Calculated properties

BLYP run on α-MoB2 (No. 191), -2% biaxial strain in the (0001) plane finished: minimum optical phonon frequency ω_min at the Γ point (imaginary modes negative) = 249.8 cm^-1
PET-OMat-S (machine-learned potential) run on Ni3PdSi4 (No. 6) finished: minimum optical phonon frequency ω_min at the Γ point (imaginary modes negative) = 125.4 cm^-1
PBE+D3(BJ) run on Ga2In2SSe3 (No. 156), -3% uniaxial strain along [11-20] finished: minimum optical phonon frequency ω_min at the Γ point (imaginary modes negative) = 16.38 cm^-1
PBEsol+SOC run on half-Heusler BiCuMg (No. 216) finished: minimum optical phonon frequency ω_min at the Γ point (imaginary modes negative) = 140.6 cm^-1
PET-OMat-S (machine-learned potential) run on PtSrSb (No. 187), -0.75% biaxial strain in the (0001) plane finished: minimum optical phonon frequency ω_min at the Γ point (imaginary modes negative) = 40.54 cm^-1
DFT (LDA) run on BAs (P63/mmc) finished: minimum optical phonon frequency ω_min at the Γ point (imaginary modes negative) = 30.27 cm^-1
GFN1-xTB (tight binding) run on SiC (Pmm2) finished: minimum optical phonon frequency ω_min at the Γ point (imaginary modes negative) = -335.3 cm^-1
DFT (r2SCAN) run on marcasite-type RuP2 (No. 58), +2% uniaxial strain along [100] finished: minimum optical phonon frequency ω_min at the Γ point (imaginary modes negative) = 192.8 cm^-1
PET-MAD-S 1.6 (machine-learned potential) run on GePb2C2Sn (No. 44) finished: minimum optical phonon frequency ω_min at the Γ point (imaginary modes negative) = 67.34 cm^-1
PET-OMat-S+D3(BJ) (machine-learned potential) run on BiSeS (C2/m) finished: minimum optical phonon frequency ω_min at the Γ point (imaginary modes negative) = 12.12 cm^-1
DFT (r2SCAN) run on Cu2LaSi2 (No. 139) finished: minimum optical phonon frequency ω_min at the Γ point (imaginary modes negative) = 92.99 cm^-1
DFT-PBEsol run on GaScCu2O4 (No. 164), at 3 GPa finished: minimum optical phonon frequency ω_min at the Γ point (imaginary modes negative) = 40.34 cm^-1
GFN1-xTB (tight binding) run on wurtzite InAs (No. 186) finished: minimum optical phonon frequency ω_min at the Γ point (imaginary modes negative) = 15.07 cm^-1
CHGNet 0.3.0+D3(BJ) (machine-learned potential) run on wurtzite HgS finished: minimum optical phonon frequency ω_min at the Γ point (imaginary modes negative) = 29.17 cm^-1
DFT-PBE run on ZrO2 (No. 137), -1.5% biaxial strain in the (100) plane finished: minimum optical phonon frequency ω_min at the Γ point (imaginary modes negative) = 40.84 cm^-1, mean electronic dielectric constant ε_∞ = 5.523, long-wavelength refractive index n_∞ averaged over polarisation directions = 2.350 [expt.: ZrO2 (tetragonal, P42/nmc): refractive index 2.05 (film, visible region, approximate); unstrained ZrO2 (tetragonal, P42/nmc): electronic permittivity 4.9 (average over directions)]
DFT-PBEsol run on ZrHfO4 (No. 65), -2% biaxial strain in the (001) plane finished: minimum optical phonon frequency ω_min at the Γ point (imaginary modes negative) = 70.24 cm^-1, mean electronic dielectric constant ε_∞ = 4.970, long-wavelength refractive index n_∞ averaged over polarisation directions = 2.229